First-principles data

According to r²SCAN, YSc3In2N6 (Pmmm, #47) (remark: doubtful: it includes the strain energy of another functional's geometry) has a ΔE_mix vs. Pmmm Sc2InN3 and Pmmm Y2InN3 of 30.23 meV/atom.